Simulation summary

We ran GGA-PBEsol on a neutral Ca-on-In antisite (6-fold site) in CaPd6In6 [C2/m] (26-atom cell, from the pure elements) and found that its E$_{form}$ is 0.18 eV.
We ran r²SCAN on cubic LaRh$_4$Hg [F$\bar{4}$3m] and found that its electronic DOS in a window of about ±0.4 eV centered on the Fermi energy is 1.224 states/eV per atom.
When the neutral H$_{\mathrm{i}}$ defect in trigonal In$_2$GaAl$_3$As$_6$ [P31m] (36-atom cell, chemical potentials of the pure elements) is calculated with OFR2 (remark: doubtful: it includes the strain energy of another functional's geometry), the E$_{form}$ is 1.80 eV.
We ran MS-B86bl on the neutral V$_{\mathrm{Mg}}$ defect in trigonal MgPb$_2$SSe$_2$ [P3m1] (24-atom cell, chemical potentials of the pure elements) and found that its E$_{form}$ is 3.46 eV.
When the neutral In$_{\mathrm{P}}$ defect (site 5 of 5) in trigonal ordered In$_{0.25}$Al$_{0.75}$P$_{0.625}$As$_{0.375}$ [P3m1] (48 atoms/cell) is calculated with r2SCAN+rVV10 (remark: doubtful: the moment doesn't fit the electron count, so bands are partly filled on this k-mesh), the M$_{tot}$ per cell is 1.793 μ_B and the maximum atom-resolved spin moment is 0.249 μ_B.
We ran r²SCAN on a neutral H interstitial in CdHg3ZnS5 [Cm] (30-atom cell) and found that its maximum atomic displacement in the host lattice is 0.996 Å.
We ran r²SCAN on the Ir$_{\mathrm{Al}}$ defect in FeSi-type PdAl (sublattice concentration 1/16) and found that its electronic DOS in a window of about ±0.4 eV centered on the Fermi energy is 0.358 states/eV per atom.
We ran r²SCAN on the (010) surface of ScInN2 [Pmma] (8.1 Å film) and found that its surface energy is 2.26 J/m².
When cubic BaPdIn [P2$_1$3] is calculated with GGA-PBEsol, the electronic DOS in a window of about ±0.4 eV centered on the Fermi energy is 0.656 states/eV per atom, the modulus of rigidity (Hill average) is 7.09 GPa, the polycrystalline Young's modulus (Hill) is 20.09 GPa, the second-order elastic constant C$_{11}$ is 50.54 GPa, the second-order elastic constant C$_{12}$ is 35.62 GPa and the second-order elastic constant C$_{44}$ is 6.85 GPa.
We ran HSE on a neutral Rh vacancy (site 2 of 2) in Rh2Sb [Pnma] (24-atom cell, Rh-rich) (remark: doubtful: it includes the strain energy of another functional's geometry) and found that its E$_{form}$ is 0.95 eV.
When the (0001) facet of hexagonal Ag$_3$Zn$_3$In [P6$_3$/m] (film 11.6 angstroms in thickness) is calculated with HSE (remark: doubtful: it includes the strain energy of another functional's geometry), the surface energy is 0.69 J/m².
When the neutral H$_{\mathrm{i}}$ defect in trigonal ZrSnS$_2$Te$_2$ [P$\bar{3}$m1] (24-atom cell, chemical potentials of the pure elements) is calculated with rev-vdW-DF2, the E$_{form}$ is 0.52 eV.
When the Mn$_{\mathrm{Sc}}$ defect in tetragonal LaSc$_2$In$_3$ [P4/mmm] (sublattice concentration 1/8) is calculated with v2-sregTM, the electronic DOS in a window of about ±0.4 eV centered on the Fermi energy is 0.737 states/eV per atom, the spin polarization P close to the Fermi level is -0.87 %, the M$_{tot}$ per cell is 4.401 μ_B and the maximum atom-resolved spin moment is 3.692 μ_B.
We ran r²SCAN on 2H-NbSe$_2$ and found that its electronic DOS in a window of about ±0.4 eV centered on the Fermi energy is 0.706 states/eV per atom.
When the (010) facet of orthorhombic NiAgIn$_2$ [Imm2] (film 6.5 angstroms in thickness) is calculated with HSE (remark: doubtful: it includes the strain energy of another functional's geometry), the surface energy is 0.89 J/m².
When a (001) film of Ir6NiGa5 (about 13 Å thick ({110} on the underlying cubic axes)) is calculated with GGA-PBEsol, the electronic DOS in a window of about ±0.2 eV centered on the Fermi energy is 0.628 states/eV per atom, the spin polarization P close to the Fermi level is -6.15 % and the maximum atom-resolved spin moment is 0.367 μ_B.